Calculated properties

PBEsol gives the (010) surface of Ti2SiGe (P-6m2) (5.2 Å film) a N(E) within ~0.2 eV of E_F of 0.931 states/eV per atom. LDA gives a 2D sheet of Cl6Mg2Zn (C2/m) (2 layers) an ionization potential (IP) of 8.20 eV. rVV10 gives MoPt2W (Pmm2) a N(E) within ~0.4 eV of E_F of 0.644 states/eV per atom. LDA predicts that the (001) surface of pyrite-type RuSe2 (11.9 Å film) has a conduction band minimum below the vacuum level of 4.79 eV.